Computed values

formula; space group; case; theory; result
tetragonal LaInN2; P4/mmm; -; PBEsol; formation energy -0.47 eV/atom
Ba2ZrTiS6; P-3m1; -1.2% biaxial strain in the (11-20) plane; rev-vdW-DF2; volume per atom 23.9 A^3/atom